First-principles data

We ran r²SCAN on the (0 0 1) surface of rocksalt SnSe [Fm-3m] (12.0 Å thick) (remark: doubtful: it includes the strain energy of another functional's geometry) and found that its E_surf is 0.10 J/m^2.

When the (1 0 0) surface of rutile MoO₂ (11.7 Å thick) is calculated with SevenNet-0 (machine-learned potential), the E_surf is 1.21 J/m^2.

When the (110) surface of MnAu2 [I4/mmm] (7.1 Å film) is calculated with SevenNet-l3i5 (machine-learned potential), the E_surf is 0.71 J/m^2.

We ran PET-OMat-S (machine-learned potential) on the (10-11) surface of trigonal Te [P3221] (14.8 Å film) and found that its E_surf is 0.25 J/m^2.

When the (11-20) surface of hexagonal MoP (9.6 Å thick) is calculated with GGA-PBEsol, the E_surf is 2.73 J/m^2.

When the (1 0 0) surface of W₃Ge₂Si₄ [C2/m] (8.0 Å thick) is calculated with PET-OMat-S (machine-learned potential), the E_surf is 1.84 J/m^2.

In experiments on Zr (α (hcp), P63/mmc), the mean surface energy is 1.9 J/m². When the (0001) surface of α-Zr (15.4 Å thick) is calculated with SCAN (remark: doubtful: it includes the strain energy of another functional's geometry), the E_surf is 1.76 J/m^2.

We ran PET-MAD-S 1.6 (machine-learned potential) on the (1 0 0) surface of Ru₂Sb₂TeS [P2₁] (11.9 Å thick) and found that its E_surf is 1.05 J/m^2.

We ran revPBE on the (0 0 1) surface of galena (PbS) (14.7 Å thick) (remark: doubtful: it includes the strain energy of another functional's geometry) and found that its E_surf is 0.10 J/m^2.

We ran PET-MAD-S 1.6 (machine-learned potential) on the (1 0 0) surface of HfTiN [Cmmm] (3.5 Å thick) and found that its E_surf is 2.26 J/m^2.

When the (0 0 1) surface of W₂Mo [I4/mmm] (14.2 Å thick) is calculated with WC (remark: doubtful: it includes the strain energy of another functional's geometry), the E_surf is 4.29 J/m^2.

We ran EAM (force field) on the (1 1 1) surface of CoPd₃ [Pm-3m] (8.9 Å thick) and found that its E_surf is 1.59 J/m^2.